Calculated properties

the CaHgO2 (01-12) surface [R-3m] was studied in band alignment (HSE06, as a correction to r2SCAN+rVV10), where its HER driving force of conduction-band electrons at pH 7 from HSE06 equals 1.53 eV, its depth of the valence band edge below the water oxidation level at pH 7 with the HSE06 hybrid functional equals 1.07 eV and its lower of the HER and OER driving forces at pH 7 for the most stable facet (HSE06) equals 1.07 eV.

The (010) surface of CaNb2O4 [Pbcm] was studied in band alignment (HSE06, as a correction to r2SCAN+rVV10), where its HER driving force of conduction-band electrons at pH 7 from HSE06 equals 4.16 eV, its depth of the valence band edge below the water oxidation level at pH 7 with the HSE06 hybrid functional equals -3.29 eV and its lower of the HER and OER driving forces at pH 7 for the most stable facet (HSE06) equals -3.29 eV.

the SrYScTe4 (111) surface [P2/m] was studied in band alignment (HSE06, as a correction to r2SCAN+rVV10), where its HER driving force of conduction-band electrons at pH 7 from HSE06 equals -0.03 eV, its depth of the valence band edge below the water oxidation level at pH 7 with the HSE06 hybrid functional equals -0.37 eV and its lower of the HER and OER driving forces at pH 7 for the most stable facet (HSE06) equals -0.37 eV.

Within band alignment (HSE06, as a correction to r2SCAN+rVV10), the ordered Mg0.25Cd0.75Te (110) surface [P-43m] (against: water) is found to have a HER driving force of conduction-band electrons at pH 7 from HSE06 of 0.09 eV, a depth of the valence band edge below the water oxidation level at pH 7 with the HSE06 hybrid functional of 0.67 eV and a limiting driving force for water splitting at pH 7 (HSE06) of 0.09 eV.

Within band alignment (HSE06, as a correction to r2SCAN+rVV10), the ZnGa2GeN4 (110) surface [Pmn21] (against: water) is found to have a HER driving force of conduction-band electrons at pH 7 from HSE06 of 0.78 eV, a depth of the valence band edge below the water oxidation level at pH 7 with the HSE06 hybrid functional of 1.22 eV and a lower of the HER and OER driving forces at pH 7 for the most stable facet (HSE06) of 0.78 eV.

The (110) surface of AgGaTe2 [I-42d] was studied in band alignment (HSE06, as a correction to r2SCAN+rVV10), where its HER driving force of conduction-band electrons at pH 7 from HSE06 equals -0.13 eV, its depth of the valence band edge below the water oxidation level at pH 7 with the HSE06 hybrid functional equals 0.13 eV and its lower of the HER and OER driving forces at pH 7 for the most stable facet (HSE06) equals -0.13 eV.

the Cu2CdSiTeSe3 (001) surface [Cm] was studied in band alignment (HSE06, as a correction to r2SCAN+rVV10) (remark: from the mean of two faces 0.3 eV apart), where its HER driving force of conduction-band electrons at pH 7 from HSE06 equals 0.25 eV, its depth of the valence band edge below the water oxidation level at pH 7 with the HSE06 hybrid functional equals -0.06 eV and its lower of the HER and OER driving forces at pH 7 for the most stable facet (HSE06) equals -0.06 eV.

the LiBeN (100) surface [P21/c] (against: water) was studied in band alignment (HSE06, as a correction to r2SCAN+rVV10), where its HER driving force of conduction-band electrons at pH 7 from HSE06 equals 3.85 eV, its depth of the valence band edge below the water oxidation level at pH 7 with the HSE06 hybrid functional equals -1.19 eV and its limiting driving force for water splitting at pH 7 (HSE06) equals -1.19 eV.

Within band alignment (HSE06, as a correction to r2SCAN+rVV10), the ordered ZnSiAs1.5P0.5 (11-1) surface [C2] (remark: about 0.3 eV more on a face of like energy) is found to have a HER driving force of conduction-band electrons at pH 7 from HSE06 of 0.29 eV.

Within band alignment (HSE06, as a correction to r2SCAN+rVV10), the CdAlBiTe (11-20) surface [R3m] is found to have a HER driving force of conduction-band electrons at pH 7 from HSE06 of -0.02 eV, a depth of the valence band edge below the water oxidation level at pH 7 with the HSE06 hybrid functional of -0.33 eV and a lower of the HER and OER driving forces at pH 7 for the most stable facet (HSE06) of -0.33 eV.